DFT results

orthorhombic zirconium titanium vanadium nitride ZrTiVN4 (Cmc21, No. 36) by PBEsol (remark: doubtful: the cell and its end members may not have kept one structure) -> enthalpy of mixing ΔH_mix from the Cmcm end members ZrTi2N4 and ZrV2N4 -11.01 meV atom⁻¹